## rhombohedral Zn3ScAlS6 (space group #160)
r²SCAN+D3(BJ) results
E_f: -1.2 eV/atom

## monoclinic Sr2Ag2S2Se (space group #12)
BLYP results
remark: doubtful: it includes the strain energy of another functional's geometry
E_f: -1.3 eV/atom

## orthorhombic Ru2CuAl (space group #47)
TM results
E_f: -0.1 eV/atom

## triclinic CuNb2S5O (space group #1)
optPBE-vdW results
E_f: -1.0 eV/atom

## AuHg2AlS4 (space group I-42m)
r²SCAN results
E_f: -0.5 eV/atom

## monoclinic Cs2K3NaH4F2 (space group #5)
BEEF-vdW results
E_f: -1.0 eV/atom

## LaBN2 (space group R-3m)
r²SCAN results
E_f: -1.5 eV/atom

## Ca3GaN3 (space group P4/mmm)
PBEsol results
E_f: -0.8 eV/atom

## tetragonal Hf2Nb2CN3 (space group #123)
r²SCAN results
E_f: -1.4 eV/atom

## trigonal Hf3VAl2C2 (space group #156)
MACE-MPA-0 (machine-learned potential) results
E_f: -0.6 eV/atom

## hexagonal Zr4SbC2As (space group #187)
r²SCAN+SOC results
E_f: -1.1 eV/atom

## monoclinic Pd3TeS3Se2 (space group #8)
r²SCAN+D3(BJ) results
E_f: -0.3 eV/atom

## orthorhombic Li2Zn (space group #63)
PBEsol results
E_f: -0.1 eV/atom

## tetragonal V4MoC4 (space group #87)
PBEsol results
E_f: -0.5 eV/atom

## monoclinic Ag2TlInI4 (space group #10)
r²SCAN results
E_f: -0.6 eV/atom

## rhombohedral lanthanum scandate (space group #148)
HSE06 results
E_f: -3.6 eV/atom